threefold-coordinated N adjacent to Nb in 2.75 nm HfO₂ on 1 nm SiO₂ by PBEsol → equivalent oxide thickness 1.62 nm